DFT results

1. a free-standing (001) film of 6 cation layers cut from antipolar orthorhombic (Pbca) HfO2, indexed on a 10.0 × 5.2 × 5.0 Å cell, bare, doped with 2 Y for Hf and 1 O vacancy per 52 Å² cell, dopants in the outermost cation layer: r²SCAN+rVV10 (remark: not checked against measurements; the k-mesh can miss a band edge) E_vac − E_VBM at the surface closest to the dopants 5.74 eV, ionization potential on the side away from the dopants 7.08 eV, electron affinity χ on the dopant side 1.82 eV, electron affinity χ on the far side of the film 3.17 eV, calculated energy band gap (counting any surface states) 3.9 eV
2. slab model of the orthorhombic Pbcn Hf0.5Zr0.5O2 (111) surface (free-standing, 2 cation layers), indexed on a 4.9 × 5.7 × 5.2 Å cell, Hf and Zr in alternate planes, bare: HSE06 on r²SCAN+rVV10 geometries (remark: not checked against measurements; it may have no barrier to the lower form; only metastable; the k-mesh can miss a band edge) ionization potential (IP) at the face with the higher vacuum level 7.85 eV, ionisation potential referenced to the lower of the two faces' vacuum levels 7.61 eV, EA (higher-vacuum-level surface) 2.53 eV, EA (lower-vacuum-level face) 2.30 eV
3. unsupported 6-cation-layer slab model of the rutile (P42/mnm) GeO2 (110) surface, 2×1 cell, bare, doped with 2 Y for Ge and 1 O vacancy per 36 Å² cell, dopants in the outermost cation layer: r²SCAN+rVV10 (remark: not checked against measurements; the k-mesh can miss a band edge) E_vac − E_VBM at the surface closest to the dopants 7.58 eV, ionization potential on the side away from the dopants 8.18 eV, electron affinity χ on the dopant side 5.40 eV, electron affinity χ on the far side of the film 5.99 eV, calculated energy band gap (counting any surface states) 2.2 eV
4. unsupported 4-cation-layer slab model of the rutile (P42/mnm) SnO2 (110) surface, 2×1 cell, with 2 × (O added as a peroxide) on each face per 43 Å² cell: r²SCAN+rVV10 (remark: not checked against measurements; the k-mesh can miss a band edge) mean ionization potential (IP) of the top and bottom surfaces 7.39 eV, electron affinity averaged over both surfaces 6.69 eV, calculated energy band gap (counting any surface states) 0.7 eV